DFT results

r2SCAN+rVV10 predicts that Gd2(C3H2O6)3·6H2O in R32, no. 155 has a stiffness coefficient c11 of 69.6 GPa, a stiffness coefficient c12 of 38.7 GPa, a stiffness coefficient c13 of 31.0 GPa, a stiffness coefficient c33 of 44.8 GPa, a stiffness coefficient c44 of 28.1 GPa and a stiffness coefficient c14 of -9.9 GPa.
r2SCAN gives Ru2GeP in P21/c, no. 14 a stiffness coefficient c11 of 248 GPa, a stiffness coefficient c12 of 165 GPa, a stiffness coefficient c13 of 153 GPa, a stiffness coefficient c22 of 379 GPa, a stiffness coefficient c23 of 161 GPa and a stiffness coefficient c33 of 412 GPa.
r2SCAN gives the potassium plutonium oxide K6PuO6 in R-3, no. 148 a stiffness coefficient c11 of 70.5 GPa, a stiffness coefficient c12 of 19.9 GPa, a stiffness coefficient c13 of 20.9 GPa, a stiffness coefficient c33 of 20.5 GPa, a stiffness coefficient c44 of 27.2 GPa and a stiffness coefficient c14 of 6.9 GPa.
r2SCAN+rVV10 gives Zr4PTe5 in C2/m a stiffness coefficient c11 of 130 GPa, a stiffness coefficient c12 of 17.9 GPa, a stiffness coefficient c13 of 18.5 GPa, a stiffness coefficient c22 of 125 GPa, a stiffness coefficient c23 of 45.2 GPa and a stiffness coefficient c33 of 113 GPa.